First-principles data

We ran RPBE on the (001) face of UHf3C4 (uranium hafnium carbide) [P4/nmm] (remark: on (001), next to C and U, at a higher saddle than the lowest, with the bond at 1.26 Å) and found that its RPBE transition-state energy for N2 dissociation is 0.28 eV. We ran RPBE on the (110) face of LiLa4Tl3 intermetallic [Im-3m] (remark: on the LiLa2Tl side of (110), next to La and Li, at a higher saddle than the lowest, with the bond at 1.47 Å) and found that its RPBE transition-state energy for N2 dissociation is -0.86 eV. We ran RPBE on the (301) surface of Al8Si [I4/mmm] (remark: on (301), next to Al, at a higher saddle than the lowest, with the bond at 1.28 Å) and found that its RPBE transition-state energy for N2 dissociation is 1.45 eV.